formula & system & method & remark & result \\
\hline
Ru(chd) adsorbed on Ru(10-11) & chd: 1,3-cyclohexadiene & RPBE//rev-vdW-DF2 & the same calculation in rev-vdW-DF2 missed its lab check & reaction energy of formation from solid ruthenium, gaseous CH4 and gaseous H2 6.90 eV \\
NH* on Mo(321) & - & r2SCAN+rVV10//rev-vdW-DF2 & the same calculation in rev-vdW-DF2 missed its lab check & formation energy ΔEf with respect to gaseous NH3 and H2 -1.45 eV \\
nitrogen incorporated in place of oxygen in the amorphous InGaZnO4 network & on the site of the oxygen atom that had bonds of 1.86, 1.97 and 2.21 Å to Ga, Zn and In, EF at the bottom of the conduction band, with respect to ½N2 and ½O2 & DD-PBE0 & a learned potential made the glass; not checked against measurements, and a related check on crystals missed; one site in one model & formation energy at charge +1 5.64 eV; formation energy at charge -1 3.44 eV \\